{"formula": "gas-phase ion-pair process e⁻ + GeCl(NH2)2 → GeCl(NH2)⁺ + NH2⁻ + e⁻", "xc": "r2SCAN-D4//ωB97X-D3(BJ)", "remark": "not checked against measurements", "0 K thermochemical threshold energy [eV]": 10.31}
{"formula": "reaction AgCl(C2H4)(g) + e⁻ → Ag(C2H4)⁻(g, weakly bound fragment complex) + Cl(g)", "xc": "PBE0-D3(BJ)//ωB97X-D3(BJ)", "remark": "not checked against measurements", "0 K thermochemical threshold energy [eV]": 3.02}
{"formula": "dissociative electron capture by gaseous RuF(CO)2 to give Ru(CO)2 + F⁻", "xc": "CCSD(T)//ωB97X-D3(BJ)", "remark": "not checked against measurements", "0 K thermochemical threshold energy [eV]": 1.37}
{"formula": "gas-phase dissociative ionization e⁻ + Ta(NtBu)F2 → TaF2⁺ + NtBu + 2 e⁻", "xc": "r2SCAN-D4//ωB97X-D3(BJ)", "remark": "not checked against measurements", "0 K thermochemical threshold energy [eV]": 13.90}
{"formula": "the gas-phase dissociative electron attachment e⁻ + CpH → C5H5 (SMILES [C]1=CCC=C1) + H⁻", "case": "parent molecule: cyclopentadiene", "xc": "CCSD(T)//ωB97X-D3(BJ)", "remark": "not checked against measurements", "0 K thermochemical threshold energy [eV]": 4.21}
{"formula": "the gas-phase dissociative ionization e⁻ + SnH3(iPr) → SnH3⁺ + iPr + 2 e⁻", "xc": "B2GP-PLYP-D3(BJ)//ωB97X-D3(BJ)", "remark": "not checked against measurements", "0 K thermochemical threshold energy [eV]": 10.14}
{"formula": "gas-phase dissociative electron attachment e⁻ + ZrMe(OMe) → ZrMe⁻ + OCH3", "xc": "r2SCAN-D4//ωB97X-D3(BJ)", "remark": "not checked against measurements; a ground state's spin is unsure", "0 K thermochemical threshold energy [eV]": 4.21}
{"formula": "gas-phase dissociative electron attachment e⁻ + ZnMe(GeH3) → Zn(GeH3) + CH3⁻", "xc": "B2GP-PLYP-D3(BJ)//ωB97X-D3(BJ)", "remark": "not checked against measurements", "0 K thermochemical threshold energy [eV]": 2.97}
{"formula": "gas-phase ion-pair formation e⁻ + Zr(OtBu)4 → Zr(OtBu)3⁺ + OtBu⁻ + e⁻", "xc": "r2SCAN-D4//ωB97X-D3(BJ)", "remark": "not checked against measurements", "0 K thermochemical threshold energy [eV]": 8.59}
{"formula": "the gas-phase ion-pair formation e⁻ + AsCl2Br → AsClBr⁺ + Cl⁻ + e⁻", "xc": "ωB97M-V//ωB97X-D3(BJ)", "remark": "not checked against measurements", "0 K thermochemical threshold energy [eV]": 8.04}
{"formula": "gas-phase ion-pair formation e⁻ + InCl3(thf) → InCl3⁻ + THF⁺ + e⁻", "case": "thf: tetrahydrofuran", "xc": "B2GP-PLYP-D3(BJ)//ωB97X-D3(BJ)", "remark": "not checked against measurements", "0 K thermochemical threshold energy [eV]": 8.14}
{"formula": "gas-phase electron-impact dissociative ionization e + NbO(NH2) → NbO⁺ + NH2 + 2e", "xc": "ωB97M-V//ωB97X-D3(BJ)", "remark": "not checked against measurements", "0 K thermochemical threshold energy [eV]": 10.64}